Simulation summary

## tetragonal MoNb14Ta (P4/mmm), neutral Mo-on-Nb antisite defect (site 4 of 5), 32-atom simulation cell
DFT (r2SCAN) results
average DOS within approximately ±0.4 eV of the Fermi level: 1.256 states/eV per atom

## CaF2-type CoSi2
v2-sregTM results
average DOS within approximately ±0.4 eV of the Fermi level: 0.364 states/eV per atom

## face-centered cubic Ag, substitutional Pb, on 1 of 27 sublattice sites
DFT (LDA) results
remark: doubtful
average DOS within approximately ±0.4 eV of the Fermi level: 0.286 states/eV per atom

## trigonal Ni3Co8Fe (P-31m), neutral Fe-on-Ni antisite defect (site 1 of 2), 36-atom simulation cell
DFT-PBEsol results
average DOS within approximately ±0.4 eV of the Fermi level: 1.069 states/eV per atom
spin polarisation of the electronic states near the Fermi level: -53.05 %
net spin magnetic moment per cell: 54.11 μ_B
highest spin magnetic moment among all atomic sites: 2.561 μ_B

## hexagonal VNb2TaN4 (P-6m2), Cr at the vanadium position, on 1 of 4 sublattice sites
r2SCAN+rVV10 results
average DOS within approximately ±0.4 eV of the Fermi level: 0.152 states/eV per atom

## tetragonal Al3Zn4La2Si (P-4m2), neutral Si-on-Zn antisite defect (site 2 of 3), 40-atom simulation cell
DFT (r2SCAN) results
average DOS within approximately ±0.4 eV of the Fermi level: 0.259 states/eV per atom

## rhombohedral TaCaAs2 (R-3m), Si at the As position, on 1 of 14 sublattice sites
r2SCAN-L results
average DOS within approximately ±0.4 eV of the Fermi level: 0.442 states/eV per atom

## orthorhombic Ni5Ru (Pmmn)
DFT-PBEsol results
average DOS within approximately ±0.4 eV of the Fermi level: 1.619 states/eV per atom
spin polarisation of the electronic states near the Fermi level: -12.29 %
VRH shear modulus G: 107.4 GPa
VRH-averaged elastic modulus E: 279.5 GPa
highest spin magnetic moment among all atomic sites: 0.586 μ_B
Poisson's ratio ν_H in the Hill approximation: 0.301